DFT results

formula, case, method, remark, result
MoOCl3* + SiH3* → MoOCl2* + SiH3Cl* on Mo(110), -, optB88-vdW//rev-vdW-DF2, this method puts whole depositions too far uphill, reaction energy (each species adsorbed separately) 0.61 eV
splitting of surface-bound Ta(CH3OH)(CH3O)N into surface-bound Ta(CH3O)N and CH3OH on the nitrogen-terminated (10-11) face of the epsilon phase of TaN, -, rev-vdW-DF2, this method puts whole depositions too far uphill, reaction energy (each species adsorbed separately) -0.08 eV
CH3I(a) → CH3(a) + I(a) on the Si-terminated (111) face of NiSi2, -, rev-vdW-DF2, not checked against measurements, reaction energy (each species adsorbed separately) -1.91 eV
otherwise bare Ge(001)-2×1 with one As atom paired with the first atom in its dimer, "reaction H* + H* → H2(g) (recombinative desorption) at neighbouring atoms of two dimers in one row (Ge-H and Ge-H), 2.56 nm² cell", RPBE//r2SCAN+rVV10, not checked against measurements, "reaction energy (to the separated products) 0.76 eV; reaction energy (to the adsorbed products, before desorption) 0.79 eV; desorption energy of the gaseous product -0.03 eV"
Ta(CH3O)(a) → Ta(a) + CH3O(a) on the Al3Ta(110) surface terminated by Al, -, optB88-vdW//rev-vdW-DF2, this method puts whole depositions too far uphill, reaction energy (each species adsorbed separately) 0.54 eV
"dried amorphous SiO2, with strained, exposed Si and 1.4 free OH per nm²", "reaction Ru(tmm)(CO)3 → Ru(tmm)(CO)2* + CO (Ru(tmm)(CO)3 = tricarbonyl(trimethylenemethane)ruthenium) at a full inhibitor layer of aniline (bound by aniline → C6H6N* + H*; 1.4 per nm²), less one molecule per cell,, 1.45 nm² cell", optB88-vdW//r2SCAN+rVV10, not checked against measurements; one patch of a glass that a learned potential made; the slab has a lower form, reaction energy (from the separated reactants to the adsorbed products) 0.23 eV; reaction energy (from the separated reactants to the separated products) 0.46 eV
the reaction CH2C(CH)N* → CHC(CH)N* + H* on Si-terminated CoSi2(111), -, optB88-vdW//rev-vdW-DF2, not checked against measurements, reaction energy (each species adsorbed separately) 0.64 eV
dissociation of adsorbed CH3CH into CH2CH* and H* on Si-terminated C54 TiSi2(111), -, rev-vdW-DF2, not checked against measurements, reaction energy (each species adsorbed separately) 0.01 eV
glassy CaMgSi2O6, "reaction Mg-O + H2O → Mg-OH + H-O of one molecule with one Mg-O bond, at one 2.01 Å bond picked as typical, with the attacked Mg bonded to 6 O, and the leaving O to 1 Si, 2 Mg and 1 Ca at angles of 100°, 110° and 126° to the bond", PBE0-D3(BJ) on r2SCAN+rVV10 geometries, the same calculation in r2SCAN+rVV10 missed its lab check on reaction energies; a learned potential made the glass; other bonds change too; the search is unsure in glasses with a metal; the attacked bond doesn't fully break, "reaction energy (from the free gas and the empty glass, negative if favourable) 0.75 eV"
decomposition of surface-bound Ru(C2H4)F4 to surface-bound RuF4 and C2H4 on aluminum-terminated RuAl(100), -, rev-vdW-DF2, this method puts whole depositions too far uphill, reaction energy (each species adsorbed separately) 0.26 eV
surface reaction OSiO* → SiO* + O* on the Al-terminated γ-TiAl(110) surface, -, optB88-vdW//rev-vdW-DF2, not checked against measurements, reaction energy (each species adsorbed separately) -0.40 eV
clean Si(001)-(2×1) under +3.0% biaxial strain, "reaction Si2H6(g) → SiH3* + SiH3* (dissociative adsorption; the two halves go to facing atoms of two dimer rows) at whichever two nearby dimer atoms give the lowest path (bare Si and bare Si), 2.51 nm² cell", HSE06-D3(BJ)//r2SCAN+rVV10, not checked against measurements; a bare dimer is flat rather than buckled in some state; on this stretched face a flat dimer may be lower, "reaction energy (from the separated reactants to the product, at the best site found) -2.75 eV"
scission of surface-bound RhH(PF3)3 into surface-bound RhH(PF3)2 and PF3 on Rh(111), -, r2SCAN+rVV10//rev-vdW-DF2, this method puts whole depositions too far uphill; a bond is so stretched that an adsorbate may be little more than its pieces; a ligand is bound by another atom than usual; the slab's lower magnetic state isn't used, reaction energy (each species adsorbed separately) -0.74 eV
the reaction cyclo[CH(SiCl2)CHCHCHCH]* → cyclo[CH(SiCl)CHCHCHCH]* + Cl* on Si-terminated tetragonal MoSi2(112), -, rev-vdW-DF2, not checked against measurements; the surface itself rearranges, reaction energy (each species adsorbed separately) -0.06 eV
reaction TiCpNCl* → TiNCl* + (Cp)* on N/Ti-terminated TiN(100), -, optB88-vdW//rev-vdW-DF2, this method puts whole depositions too far uphill, reaction energy (each species adsorbed separately) 1.27 eV
reaction N2H4* → 2 NH2* on Ir(111) precovered with 1.9 (MeCp) per nm², 1.61 nm² cell, r2SCAN+rVV10//rev-vdW-DF2, not checked against measurements, reaction energy (each species adsorbed separately) -1.17 eV
CHNH2(ads) → NH2(ads) + CH(ads) on mixed-terminated (Al/Ni) NiAl(110), -, RPBE//rev-vdW-DF2, not checked against measurements, reaction energy (each species adsorbed separately) -0.43 eV
bare Cu(111), "reaction Zr(NMe2)4 → Zr(NMe2)3* + NMe2* (Zr(NMe2)4 = tetrakis(dimethylamido)zirconium) at a full inhibitor layer of acetylacetone (enol) (bound by Hacac → C5H7O2* + ½ H2; 2.7 per nm²), 1.48 nm² cell", r2SCAN+rVV10, "not checked against measurements; a product has no bond to the surface, and might desorb; includes a rearrangement of the surface; the inhibitors move aside, over an unknown barrier", reaction energy (from the separated reactants to the adsorbed products) -1.52 eV
clean Ge(001)-2×1, "reaction 2 Bi (top layer) → Bi2(g) + a dimer vacancy (desorption of a group V dimer) at the two atoms of one dimer (bare Bi and bare Bi), 2.56 nm² cell", rev-vdW-DF2//r2SCAN+rVV10, not checked against measurements; its electronic state is in doubt, reaction energy (to the separated products) 4.26 eV
reaction RuO(tmm)* → RuO* + tmm* on Ru(0001), tmm: trimethylenemethane, RPBE//rev-vdW-DF2, this method puts whole depositions too far uphill, reaction energy (each species adsorbed separately) -0.36 eV
the reaction COH* → OH* + C* on Ni/Si-terminated NiSi(111), -, optB88-vdW//rev-vdW-DF2, not checked against measurements; the surface itself rearranges, reaction energy (each species adsorbed separately) -1.52 eV
amorphous Nb2O5, "reaction Nb-O + H2O → Nb-OH + H-O of one molecule with one Nb-O bond, lowest found in a search over such bonds", r2SCAN on r2SCAN+rVV10 geometries, the same calculation in r2SCAN+rVV10 missed its lab check on reaction energies; a learned potential made the glass; the search is unsure in glasses with a metal; the attacked bond doesn't fully break, "reaction energy (from the free gas and the empty glass, negative if favourable) -1.13 eV"
glassy HfAl2O5, "reaction Hf-O + H2O → Hf-OH + H-O of one molecule with one Hf-O bond, at one 2 Å bond picked as typical, with the attacked Hf bonded to 7 O, and the leaving O to 1 Al and 2 Hf at angles of 103° and 121° to the bond", PBE0-D3(BJ) on r2SCAN+rVV10 geometries, the same calculation in r2SCAN+rVV10 missed its lab check on reaction energies; a learned potential made the glass; other bonds change too; the search is unsure in glasses with a metal; the attacked bond doesn't fully break, "reaction energy (from the free gas and the empty glass, negative if favourable) 0.16 eV"
hydroxylated m-ZrO2(-111) with 4.5 × 10¹⁴ bridging OH/cm², "reaction RuCpEt(CO)2 → Ru(C5H5)(CO)2* + Et* (RuCpEt(CO)2 = dicarbonyl(cyclopentadienyl)(ethyl)ruthenium), 1.33 nm² cell", optB88-vdW//r2SCAN+rVV10, not checked against measurements, reaction energy (from the separated reactants to the adsorbed products) 0.21 eV